formula & system & method & remark & result \\
\hline
amorphous hydrogenated silicon with 10 at.% hydrogen content (simulated as H$_{12}$Si$_{108}$) & reaction Si-Si + H2O → Si-OH + H-Si of one molecule with one Si-Si bond, at one 2.43 Å bond picked for a low transition state and for a low product, with the attacked Si bonded to 4 Si, and the leaving Si to 4 Si at angles of 62°, 91° and 119° to the bond, before the molecule comes & r2SCAN+rVV10 & a learned potential made the glass & attacked-Si Bader charge -0.12 e; Bader charge on the leaving Si atom -0.11 e \\
fluorine-doped silicate glass (SiOF) with 7 at% F (Si$_{36}$F$_8$O$_{68}$ supercell) & reaction Si-O + HCl → Si-Cl + H-O of one molecule with one Si-O bond, molecule-free starting geometry, one bond chosen for a low-lying saddle point: length 1.63 Å, target Si attached to 4 O, departing O attached to 2 Si at 132° relative to the bond & r2SCAN+rVV10 & the glass is a bond-switching model & attacked-Si Bader charge 3.28 e; Bader charge on the leaving O atom -1.62 e \\
porous OSG (SiCOH) with CH3/Si = 2/3 (Si$_{27}$C$_{18}$O$_{45}$H$_{54}$ cell) & reaction Si-O + HBr → Si-Br + H-O of one molecule with one Si-O bond, for one 1.61 Å bond taken as typical, leaving O linking 2 Si at 143°, attacked Si 4-fold coordinated by O, before uptake of the gas molecule & r2SCAN+rVV10 & the glass is a bond-switching model & attacked-Si Bader charge 3.27 e; Bader charge on the leaving O atom -1.64 e \\
hydrogenated amorphous silicon carbide (SiC:H) with 42% H (modelled as Si40C44H60) & reaction Si-Si + HCl → Si-Cl + H-Si of one molecule with one Si-Si bond, at one 2.28 Å bond picked for a low transition state, with the attacked Si bonded to 2 C and 2 Si, and the leaving Si to 3 C and 1 Si at angles of 103°, 112° and 117° to the bond, in the product & r2SCAN+rVV10 & the glass is a bond-switching model; other bonds change too & attacked-Si Bader charge 1.91 e; Bader charge on the leaving Si atom 2.70 e; QTAIM charge of the molecule's Cl atom -0.72 e; Bader charge on the transferred H atom -0.79 e \\
hydrogenated amorphous silicon carbonitride (SiCN:H) with 39% H (modelled as Si36N22C28H54) & reaction Si-H + NH3 → Si-NH2 + H2 of one molecule with one Si-H bond, at one 1.49 Å bond picked for a low product, with the attacked Si bonded to 1 H, 2 N and 1 C, and the leaving H to 1 Si, before the molecule comes & r2SCAN+rVV10 & the glass is a bond-switching model & attacked-Si Bader charge 2.91 e; Bader charge on the leaving H atom -0.68 e \\
amorphous silicon oxycarbide with 9% C and no H (modelled as Si42C10O64) & reaction Si-O + HCl → Si-Cl + H-O of one molecule with one Si-O bond, at one 1.65 Å bond picked for a low transition state, with the attacked Si bonded to 3 O and 1 C, and the leaving O to 2 Si at an angle of 92° to the bond, before the molecule comes & r2SCAN+rVV10 & the glass is a bond-switching model & attacked-Si Bader charge 3.14 e; Bader charge on the leaving O atom -1.60 e \\
amorphous SiOCN with 11% H (modelled as Si40O40N18C10H14) & reaction Si-O + HF → Si-F + H-O of one molecule with one Si-O bond, at one 1.65 Å bond picked for a low transition state, with the attacked Si bonded to 1 O, 2 N and 1 C, and the leaving O to 2 Si at an angle of 121° to the bond, at the transition state & r2SCAN+rVV10 & the glass is a bond-switching model; the highest of 2 saddles & attacked-Si Bader charge 3.04 e; Bader charge on the leaving O atom -1.55 e; QTAIM charge of the molecule's F atom -0.80 e; Bader charge on the transferred H atom 0.68 e \\
organosilicate glass (SiCOH) with one methyl group to three Si (modelled as Si30C10O55H30) & reaction Si-O + NH3 → Si-NH2 + H-O of one molecule with one Si-O bond, at one 1.62 Å bond picked for a low transition state, with the attacked Si bonded to 4 O, and the leaving O to 2 Si at an angle of 122° to the bond, at the transition state & r2SCAN+rVV10 & the glass is a bond-switching model & attacked-Si Bader charge 3.22 e; Bader charge on the leaving O atom -1.54 e; QTAIM charge of the molecule's N atom -1.52 e; Bader charge on the transferred H atom 0.62 e \\
SiO$_2$ glass with six Si atoms per OH group (represented by Si$_{36}$O$_{75}$H$_6$) & reaction Si-O + H2O → Si-OH + H-O of one molecule with one Si-O bond, activated complex for one scissile bond (1.64 Å, chosen for a low TS), attacked Si center bound to 4 O, leaving-group O to 2 Si at 120° to the scissile bond & r2SCAN+rVV10 & the glass is a bond-switching model & attacked-Si Bader charge 3.27 e; Bader charge on the leaving O atom -1.56 e; QTAIM charge of the molecule's O atom -1.44 e; Bader charge on the transferred H atom 0.68 e \\
SiO$_2$ glass & reaction Si-O + HBr → Si-Br + H-O of one molecule with one Si-O bond, activated complex for one scissile bond (1.63 Å, chosen for a low TS), attacked Si center bound to 4 O, leaving-group O to 2 Si at 122° to the scissile bond & r2SCAN+rVV10 & a learned potential made the glass & attacked-Si Bader charge 3.10 e; Bader charge on the leaving O atom -1.46 e; QTAIM charge of the molecule's Br atom -0.66 e; Bader charge on the transferred H atom 0.66 e \\
amorphous organosilicate dielectric (SiCOH) with a CH$_2$ bridge fraction of 0.25 (model composition Si$_{32}$C$_{16}$O$_{48}$H$_{32}$) & reaction Si-O + H2O → Si-OH + H-O of one molecule with one Si-O bond, at the saddle point, single site chosen for low TS energy (bond length 1.63 Å, attacked Si bound to 3 O and 1 C, leaving O bound to 2 Si at 138° to the reacting bond) & r2SCAN+rVV10 & the glass is a bond-switching model; the highest of 2 saddles & attacked-Si Bader charge 3.12 e; Bader charge on the leaving O atom -1.48 e; QTAIM charge of the molecule's O atom -1.43 e; Bader charge on the transferred H atom 0.66 e \\
silicon-rich amorphous SiN:H containing 13 at.% hydrogen (modeled as Si$_{52}$N$_{56}$H$_{16}$) & reaction Si-N + NH3 → Si-NH2 + H-N of one molecule with one Si-N bond, at one 1.71 Å bond picked as typical, with the attacked Si bonded to 1 H and 3 N, and the leaving N to 3 Si at angles of 115° and 118° to the bond, before the molecule comes & r2SCAN+rVV10 & the glass is a bond-switching model & attacked-Si Bader charge 3.00 e; Bader charge on the leaving N atom -2.34 e \\
amorphous HfSiO4 & reaction Si-O + H2 → Si-H + H-O of one molecule with one Si-O bond, at one 1.61 Å bond picked as typical, with the attacked Si bonded to 4 O, and the leaving O to 2 Si at an angle of 136° to the bond, in the product & r2SCAN+rVV10 & a learned potential made the glass; other bonds change too; the attacked bond doesn't fully break & attacked-Si Bader charge 3.10 e; Bader charge on the leaving O atom -1.50 e; AIM charge on the attacking hydrogen atom from the reactant molecule -0.66 e; Bader charge on the transferred H atom 0.67 e \\
hydrogenated amorphous SiCN with 21 atomic percent hydrogen (simulated as Si$_{46}$N$_{32}$C$_{26}$H$_{28}$) & reaction Si-H + HF → Si-F + H2 of one molecule with one Si-H bond, at one 1.49 Å bond picked for a low transition state, with the attacked Si bonded to 1 H, 1 N and 2 C, and the leaving H to 1 Si, at the transition state & r2SCAN+rVV10 & the glass is a bond-switching model; other bonds change too; the highest of 2 saddles; a higher saddle may lie on the way & attacked-Si Bader charge 2.83 e; Bader charge on the leaving H atom -0.46 e; QTAIM charge of the molecule's F atom -0.77 e; Bader charge on the transferred H atom 0.42 e \\
amorphous Si4O5N2 & reaction Si-O + NH3 → Si-NH2 + H-O of one molecule with one Si-O bond, at one 1.62 Å bond picked as typical, with the attacked Si bonded to 3 O and 1 N, and the leaving O to 2 Si at an angle of 124° to the bond, in the product & r2SCAN+rVV10 & a learned potential made the glass; other bonds change too; the attacked bond doesn't fully break & attacked-Si Bader charge 3.21 e; Bader charge on the leaving O atom -1.46 e; QTAIM charge of the molecule's N atom -1.64 e; Bader charge on the transferred H atom 0.64 e \\
x = 1.5 composition of a-SiOₓ modeled by Si$_{44}$O$_{66}$ & reaction Si-Si + NH3 → Si-NH2 + H-Si of one molecule with one Si-Si bond, at one 2.36 Å bond picked for a low product, with the attacked Si bonded to 2 O and 2 Si, and the leaving Si to 2 O and 2 Si at angles of 97°, 115° and 117° to the bond, at the transition state & r2SCAN+rVV10 & the glass is a bond-switching model; other bonds change too & attacked-Si Bader charge 2.40 e; Bader charge on the leaving Si atom 1.36 e; QTAIM charge of the molecule's N atom -1.44 e; Bader charge on the transferred H atom 0.02 e \\
Si$_2$N$_2$O glass & reaction Si-O + NH3 → Si-NH2 + H-O of one molecule with one Si-O bond, in the final state after cleaving one typical 1.61 Å bond of a 122° Si–O–Si bridge, attacked Si center with 3 O and 1 N ligands, leaving O linked to 2 Si & r2SCAN+rVV10 & a learned potential made the glass; other bonds change too; the attacked bond doesn't fully break & attacked-Si Bader charge 3.19 e; Bader charge on the leaving O atom -1.54 e; QTAIM charge of the molecule's N atom -1.65 e; Bader charge on the transferred H atom 0.66 e \\